{"formula": "interfacial fluorine interstitial in coincidence-matched CoSi₂(111)/3C-SiC(111) with Si termination on both slabs", "case": "most stable interstitial site that displaces no host atom, one solute atom per 1.10 nm², matched at 9:13 surface cells, rotated by 13.9°, SiC strained by 1.5% and 1.5%", "xc": "r2SCAN", "remark": "not checked against measurements; an idealized interface, with no sites tried inside the SiC", "segregation energy from its most stable form, which pushes one Co off its site into an interstice, in bulk CoSi2 (negative if bound) [eV]": -1.86}
{"formula": "interstitial B at the coincidence interface of Si-terminated CoSi2(111) with two sheets of graphene", "case": "1 solute per 1.10 nm², 3:7 surface-cell coincidence, twist 10.9°, graphene strain 0.1% and 0.1%", "xc": "rev-vdW-DF2", "remark": "not checked against measurements; an idealized interface, with no sites tried inside the graphene; it's nearly two separate defects in one place", "segregation energy from its most stable form, which pushes one Co off its site into an interstice, in bulk CoSi2 (negative if bound) (most stable site) [eV]": -0.60}